DFT results

V2FeSi in Ama2 by r2SCAN meta-GGA => bulk modulus 177 GPa